First-principles data

ordered Sn$_{0.2}$Ge$_{0.8}$Te in #8, (0 1 0) surface, t$_{film}$ = 6.3 Å; DFT (PBEsol); ionisation energy: 4.68 eV
tetragonal yttrium niobate in #88, (1 0 1) surface, t$_{film}$ = 14.0 Å; HSE12s; ionisation energy: 6.70 eV
Na$_2$MgSnSe$_4$ in #82, (1 0 0) surface, t$_{film}$ = 13.8 Å; HSE06 hybrid DFT; ionisation energy: 6.40 eV
SnGeBi$_2$Se$_5$ in #8, (0 1 0) surface, t$_{film}$ = 11.6 Å; DFT (PBEsol); ionisation energy: 4.58 eV
NaTaN$_2$ in #122, (1 1 0) surface, t$_{film}$ = 7.5 Å; DFT-LDA; ionisation energy: 4.18 eV
MgSn$_5$Te$_6$ in #12, (0 1 0) surface, t$_{film}$ = 19.8 Å; DFT (PBEsol); ionisation energy: 4.49 eV
BiK2Rb(11-20) surface in P-6m2, 15.4 Å thick layer; r2SCAN meta-GGA; ionisation energy: 2.69 eV
BaScTe$_3$ in #12, (0 0 1) surface, t$_{film}$ = 8.1 Å; HSE06 hybrid DFT; ionisation energy: 5.00 eV
potassium hydrosulfide in #26, (1 1 0) surface, t$_{film}$ = 4.1 Å; TASK; ionisation energy: 4.35 eV
strontium zirconium selenide in #62, (0 1 0) surface, t$_{film}$ = 7.9 Å; r2SCAN meta-GGA; ionisation energy: 5.58 eV
orthorhombic lanthanum tantalate, (1 1 0) surface, t$_{film}$ = 11.4 Å; DFT (PBEsol); ionisation energy: 5.76 eV
Fr2VOF5 in I4mm, (100) surface, 9.5 Å film; HSE06 hybrid DFT; ionisation energy: 8.68 eV
MgY$_2$Te$_4$ in #12, (0 1 0) surface, t$_{film}$ = 8.5 Å; DFT-LDA; ionisation energy: 5.82 eV
In$_3$Al$_2$P$_4$As in #5, (1 0 0) surface, t$_{film}$ = 4.5 Å; r2SCAN meta-GGA; ionisation energy: 5.54 eV
Tl2ReCl2Br4 in C2/m, (001) surface, 5.9 Å film; DFT (PBEsol) (remark: not the ground state); ionisation energy: 5.54 eV
Cs$_2$IrOCl$_5$ in #63, (0 0 1) surface, t$_{film}$ = 17.3 Å; HSE06 hybrid DFT; ionisation energy: 7.22 eV
BiIn$_3$S$_6$ in #11, (0 1 0) surface, t$_{film}$ = 5.8 Å; DFT (PBEsol); ionisation energy: 5.52 eV
Zr3SSe5 in P31m, sheet, 1 layer; r2SCAN+rVV10; ionisation energy: 6.08 eV
Cd2Zn3Se5 in R3m, (11-20) surface, 6.1 Å film; r2SCAN meta-GGA; ionisation energy: 5.92 eV
RbTlS in #156, (11$\bar{2}$0) surface, t$_{film}$ = 10.7 Å; HSE06 hybrid DFT; ionisation energy: 4.16 eV
RhPCl$_2$, 2D form; DFT-LDA (remark: doubtful); ionisation energy: 7.22 eV
RbY2TlS4 in P-6m2, (11-20) surface, 6.0 Å film; r2SCAN meta-GGA; ionisation energy: 4.28 eV
epsilon-InSe in P-6m2, sheet, 1 layer; PBEsol+D3(BJ); ionisation energy: 5.97 eV
CsPbAs in R3m, (010) surface, 15.3 Å film; DFT-LDA; ionisation energy: 3.10 eV